Calculated properties

| compound | case | theory | remark | free-surface segregation energy from a substitutional site in bulk TiSi2 (negative if bound) (solute on the TiSi2 fracture surface) [eV] |
|---|---|---|---|---|
| phosphorus substituted on a Si site at the CSL interface between C54-type TiSi₂(001) and N-terminated TiN(111) | one solute atom per 1.38 nm², matched at 7:19 surface cells, rotated by 4.2°, TiN strained by -3.1% and -3.6%, with a the shortest axis and c the longest | DFT-r2SCAN | not checked against measurements; an idealized interface, with no sites tried inside the TiN; may depend strongly on the coverage; the host has moments that may be an artifact; the conductor would break within itself first; the fracture surfaces are metastable | -1.20 |